Simulation summary

PBEsol predicts that SrFeGe in P4/nmm (remark: not the ground state) has a bulk modulus of 33 GPa. PET-OMAD-S (machine-learned potential) gives Al2CuV in P4/mmm a bulk modulus of 130 GPa. PBEsol gives AlRbGeBr6 in P312 a bulk modulus of 14 GPa. rigid-ion Morse (force field) predicts that ordered Sr0.5Ca0.5SnO3 in Amm2 has a bulk modulus of 138 GPa. PBEsol gives Hf3MgO4 in Pm-3m a bulk modulus of 189 GPa. PET-OMat-S (machine-learned potential) predicts that TiYB4 in Pmmm ((1+1) SL) has a bulk modulus of 186 GPa. PET-OMat-S (machine-learned potential) predicts that ordered Ta0.25Nb0.75Cr2 in P-4m2 has a bulk modulus of 220 GPa. B3LYP gives TlKH2F4 in I422 a bulk modulus of 25 GPa. PBEsol gives AlLi2BS4 in I-4 a bulk modulus of 58 GPa. MACE-MPA-0 (machine-learned potential) predicts that NaGeNO in Pmmn has a bulk modulus of 96 GPa. MACE-MPA-0 (machine-learned potential) gives W4C3 in I4/mmm a bulk modulus of 360 GPa. PET-OMat-S (machine-learned potential) predicts that RhV2 in Fd-3m has a bulk modulus of 193 GPa.